Sn6GePb5 (space group No. 156) / PBEsol / enthalpy of formation 0.20 eV atom⁻¹
Sr4PBiS (space group No. 107), at 1 GPa / HSE06 / average electron effective mass 0.13 mₑ
AgAuTi2 (space group No. 25) / r2SCAN / net spin moment 0.60 μB/atom
Co5Si (space group No. 189) / PBEsol / spin polarisation in the vicinity of the Fermi level -54.05 % / largest local magnetic moment (spin contribution) 1.264 Bohr magnetons
ordered Sn0.5Si0.5O2 (space group No. 150) / HSE06 / theoretical density 3.014 g cm⁻³ / mean nearest-neighbour distance 1.725 Å / lattice constant a 5.322 Å / unit-cell parameter c 18.94 Å
Sr2LaRuO6 (space group P-1) / HSE06 / largest local magnetic moment (spin contribution) 2.216 Bohr magnetons / median energy of optical excitations 8.582 eV
Ag5Pt3 (space group No. 65) / r2SCAN / enthalpy of formation 0.00 eV atom⁻¹
InGa3P2As2 (space group P3m1) / B1WC / calculated band gap 1.40 eV
AgSc2CSn (space group No. 123) / HSE06 / density of states N(E) averaged over approximately E_F ± 0.2 eV 0.267 states/eV per atom
C6H18N8O6S2 (space group P-1), -3.6% biaxial strain in the (001) plane / HSE06+D3 / lattice constant a 6.748 Å / unit cell dimension b 6.905 Å / unit-cell parameter c 7.938 Å / theoretical density 1.729 g cm⁻³ / mean nearest-neighbour distance 1.108 Å / shortest N–neighbor distance in the first coordination shell 1.012 Å
Ba2NCl (space group No. 166) / GLLB-SC / average electron effective mass 0.60 mₑ
Y6N5F (space group No. 12), +1% biaxial strain in the (001) plane / PBEsol / density of states N(E) averaged over approximately E_F ± 0.4 eV 0.206 states/eV per atom / energy difference ΔE with respect to the unstrained lattice 2.686 meV/atom / mean in-plane stress σ_∥ (positive = tensile) 3.100 GPa